Calculated properties

Ti₂MgO₄ (space group #227), (111)-plane biaxial strain: -3.6%, cell clamped out of plane | LDA | density of states within about 0.4 eV of the Fermi level: 0.524 states/eV per atom